Computed values

According to r2SCAN, rhombohedral Pt$_{2}$NiTe$_{6}$ (No. 148) has an isotropic aggregate V$_{P}$ of 2.866 km/s, a transverse acoustic velocity v$_{T}$ in polycrystalline form of 1.625 km/s and a θ$_{D}$^el of 183.8 K.
At the PBEsol level, AlB3As4 (R3m) shows a calculated band-gap energy of 0.0 eV.
According to PBEsol, tetragonal Ga$_{2}$Mn$_{4}$VTa (No. 139) (remark: doubtful; without LO-TO splitting) has a highest-frequency Γ mode without LO–TO splitting of 310 cm-1.
According to PET-OMAD-S (machine-learned potential), NaCl-type tungsten mononitride has an energy relative to the WC-type phase of 400.4 meV/atom.
According to MS-PBEl, monoclinic B$_{2}$SiGe$_{3}$P$_{2}$ (No. 5) has an enthalpy of mixing ΔH$_{mix}$ from the I$\bar{4}$2d end members BSi$_{2}$P and BGe$_{2}$P of 0.568 meV/atom.
At the PBEsol level, GaAlNAs (P-4m2) shows a θ$_{D}$^el of 425.8 K.
At the PBEsol level, orthorhombic MoSiC$_{2}$ (No. 31) shows an electronic density of states near the Fermi level (within about 0.2 eV) of 0.571 states/eV per atom.
According to r2SCAN, Hf2Mn3Fe (R-3m) (-1% uniaxial strain along [0001]) (remark: doubtful) has a lowest optical-branch frequency at the BZ center (negative for an imaginary mode) of 149.8 cm-1.
According to rev-vdW-DF2, monoclinic RbPS$_{2}$ (No. 9) (remark: doubtful) has a directionally averaged hole effective mass (harmonic mean) of 1.587 m_e.
According to PBEsol, rhombohedral Nb$_{2}$SrBa$_{2}$O$_{8}$ (No. 166) (on the lattice of Ba2SrV2O8) (remark: without LO-TO splitting) has a highest-frequency Γ mode without LO–TO splitting of 902 cm-1.
At the rigid-ion Morse (force field) level, rhombohedral SnZn$_{2}$SiO$_{6}$ (No. 146) shows a C$_{44}$ of 88.99 GPa, a Poisson's ratio (Voigt–Reuss–Hill average) of 0.308, an isotropic aggregate V$_{P}$ of 7.413 km/s, a transverse acoustic velocity v$_{T}$ in polycrystalline form of 3.905 km/s and a θ$_{D}$^el of 606.2 K.
At the PBEsol level, orthorhombic Mo$_{3}$TiNb$_{2}$ (No. 35) shows a calculated band-gap energy of 0.0 eV.